Computed values

WMo3Co4 (P-6m2) by PBE → magnetic moment 0.24 μB/atom
B2NP (P-3m1), at 2 GPa by GFN1-xTB (tight binding) → cell volume per atom 9.8 Å^3/atom
O6PbSrTi2 (P4/mmm, No. 123), (001) in-plane biaxial strain of -3%, no out-of-plane cell relaxation by r2SCAN → mean nearest-neighbor separation 2.074 Å, minimum first-shell coordination distance d_min of Pb 2.692 Å, distance from lead to the furthest atom in its first coordination sphere 2.765 Å
LaNaO6Ti2 (P4/mmm, No. 123), uniaxially strained by -1.2% along [010] by PBEsol → unit-cell edge length a 3.839 Å, lattice constant c 7.828 Å, theoretical density 5.091 g/cm^3, mean nearest-neighbor separation 2.074 Å, minimum first-shell coordination distance d_min of La 2.642 Å, distance from lanthanum to the furthest atom in its first coordination sphere 2.737 Å
Sb6Se2Te7 (C2/m) by rSCAN (remark: doubtful: it includes the strain energy of another functional's geometry) → ΔHf -0.14 eV per atom
Ag2NiPd (Pmmm, No. 47), (010)-plane biaxial strain: +0.8% by PBE → cell volume per atom 15.5 Å^3/atom
HfZr3O8 (Cmmm) by PBEsol → distance from zirconium to the furthest atom in its first coordination sphere 2.197 Å
I6TiV (P-31m, No. 162), uniaxially strained by -0.5% along [0001] by PBE+D3(BJ) → mean lateral strain ε_lat 0.075 %